gas-phase reaction GeH3Et → GeH2Et + H by PBE0-D3(BJ) → Ge-H distance to the leaving ligand in the reactant 1.532 Å, total Wiberg-Mayer bond order to the leaving ligand 0.96, relaxed force constant of the bond that breaks 264 N/m, Bader charge on the leaving ligand in the reactant -0.36 e, electronic dissociation energy to unrelaxed fragments 360 kJ/mol
gas-phase reaction GeH3(CF3) → GeH2(CF3) + H by PBE0-D3(BJ) → Ge-H distance to the leaving ligand in the reactant 1.521 Å, total Wiberg-Mayer bond order to the leaving ligand 0.97, relaxed force constant of the bond that breaks 279 N/m, Bader charge on the leaving ligand in the reactant -0.32 e, electronic dissociation energy to unrelaxed fragments 363 kJ/mol